First-principles data

Calculations on the orthorhombic MoO3 (100)/hexagonal LaSeF (10-10) interface with r2SCAN+rVV10 with HSE06 band edges yield a valence-band offset (MoO3 minus LaSeF) of -2.44 eV and a conduction-band offset (MoO3 minus LaSeF) of -1.69 eV.

With r2SCAN+rVV10 with HSE06 band edges, we obtain for the trigonal La2O3 (0001)/tetragonal Ba2HfS4 (001) interface a valence-band offset (La2O3 minus Ba2HfS4) of -1.11 eV and a conduction-band offset (La2O3 minus Ba2HfS4) of 2.54 eV.

Calculations on the orthorhombic Na3AgO2 (001)/cubic SrTiO3 (100) interface with r2SCAN+rVV10 with HSE06 band edges yield a valence-band offset (Na3AgO2 minus SrTiO3) of 0.242 eV and a conduction-band offset (Na3AgO2 minus SrTiO3) of -0.799 eV.

Calculations on the tetragonal Ba4As2O (001)/cubic SrO (100) interface with r2SCAN+rVV10 with HSE06 band edges yield a valence-band offset (Ba4As2O minus SrO) of 2.28 eV and a conduction-band offset (Ba4As2O minus SrO) of -1.36 eV.

With r2SCAN+rVV10 with HSE06 band edges, we obtain for Pm-3m Mg3NF3(100) on F-43m InAs(110) a valence-band offset (Mg3NF3 minus InAs) of -2.34 eV and a conduction-band offset (Mg3NF3 minus InAs) of 2.86 eV.

With r2SCAN+rVV10 with HSE06 band edges, we obtain for Fm-3m Na2Te(111) on Pn-3m Cu2O(111) a valence-band offset (Na2Te minus Cu2O) of -0.942 eV and a conduction-band offset (Na2Te minus Cu2O) of -0.174 eV.

Calculations on P21/m PbTi3O7(001) on I41/amd HfSiO4(100) with r2SCAN+rVV10 with HSE06 band edges yield a valence-band offset (PbTi3O7 minus HfSiO4) of 1.39 eV and a conduction-band offset (PbTi3O7 minus HfSiO4) of -2.61 eV.

Calculations on P-4m2 InGaAs2(100) [zincblende (110)] on I-42d AgInS2(101) with r2SCAN+rVV10 with HSE06 band edges yield a valence-band offset (InGaAs2 minus AgInS2) of 0.791 eV and a conduction-band offset (InGaAs2 minus AgInS2) of -0.104 eV.

With r2SCAN+rVV10 with HSE06 band edges, we obtain for the cubic BaF2 (110)/stannite Cu2CdGeTe4 (110) interface a valence-band offset (BaF2 minus Cu2CdGeTe4) of -4.45 eV and a conduction-band offset (BaF2 minus Cu2CdGeTe4) of 3.86 eV.

Calculations on the cubic GaSb (110)/orthorhombic La2TiO5 (001) interface with r2SCAN+rVV10 with HSE06 band edges yield a valence-band offset (GaSb minus La2TiO5) of 2.92 eV and a conduction-band offset (GaSb minus La2TiO5) of -1.56 eV.

Calculations on the cubic GaP (110)/orthorhombic Sb2S3 (101) interface, lattice match 2 with r2SCAN+rVV10 with HSE06 band edges yield a valence-band offset (GaP minus Sb2S3) of 0.541 eV and a conduction-band offset (GaP minus Sb2S3) of 0.969 eV.

With r2SCAN+rVV10 with HSE06 band edges, we obtain for the antiperovskite K3OI (100)/cubic Si (110) interface, lattice match 2 a valence-band offset (K3OI minus Si) of -0.871 eV and a conduction-band offset (K3OI minus Si) of 0.368 eV.